Calculated properties

* barium zinc oxide Ba2ZnO3 (space group No. 71): PBEsol computed bandgap 0.83 eV
* CaMgLaAg intermetallic (space group No. 216): N12-SX computed bandgap 0.00 eV
* Ga3Al2N4P (space group No. 8), +2% biaxial strain parallel to (010), zero out-of-plane strain: HSE06 computed bandgap 0.88 eV
* magnesium platinum arsenide Mg2Pt3As (space group No. 166): HSE06 computed bandgap 0.00 eV
* Sr2ZnS2F2 (space group P-4m2): mBEEF computed bandgap 3.29 eV
* Sc2TiInO (space group P4/mmm), on the lattice of Sc2TiAlO: LDA+U+SOC computed bandgap 0.00 eV
* MoCu intermetallic (space group No. 11), constrained to the MoAg lattice: HSE06 computed bandgap 0.00 eV
* NaMnCl3 (space group R-3): PBEsol+SOC computed bandgap 2.20 eV
* AuAgSn4 intermetallic (space group No. 123): PBEsol computed bandgap 0.00 eV
* ordered Cd0.8Zn0.2Se0.4Te0.6 (space group No. 160): HSE06 computed bandgap 0.96 eV
* Y2Ru2Zn intermetallic (space group No. 71), strained +3.6% in shear between [010] and [100]: HSE06 computed bandgap 0.00 eV
* B2 rhodium aluminide, uniaxial strain ∥ [110]: +2%, transverse dimensions constant: HSE06 computed bandgap 0.00 eV
* TiNbZn4 (space group F-43m): HSE06 computed bandgap 0.00 eV
* magnesium cadmium mercury sulfide Mg2CdHg4S7 (space group No. 160): PBEsol computed bandgap 0.16 eV
* magnesium lead tin sulfide MgPb3SnS5 (space group No. 160), uniaxial strain ∥ [0001]: -3.6%, transverse dimensions constant: TASK computed bandgap 1.04 eV
* HfRuIr6 intermetallic (space group No. 123): HISS computed bandgap 0.00 eV
* ordered TlInBr0.5Cl2.5 (space group No. 1): HSE06 computed bandgap 2.44 eV
* LaAuSO2 (space group No. 4), -1.2% biaxial strain parallel to (001): HSE06 computed bandgap 2.28 eV
* HSbS2 (space group C2/m): DD-r²SCANH computed bandgap 2.20 eV
* WB (space group I41/amd), on the lattice of VB: HSE06 computed bandgap 0.00 eV; vs lab value: unstrained WB (I41/amd): band gap = 0 eV (a metal, no gap)
* rubidium potassium indium chloride RbK2InCl4 (space group No. 10), +1.5% biaxial strain parallel to (001), zero out-of-plane strain: HSE06 computed bandgap 4.34 eV
* TiP2O6F2 (space group No. 164), -1.5% biaxial strain parallel to (0001): optB88-vdW computed bandgap 2.49 eV
* magnesium monoxide, [110] axis strained uniaxially by +1.6%: LDA computed bandgap 4.53 eV; vs lab value: unstrained MgO (magnesia, Fm-3m): band gap = 7.8 eV
* ordered CsLi2P0.5Sb0.5 (space group No. 25): PBEsol computed bandgap 0.71 eV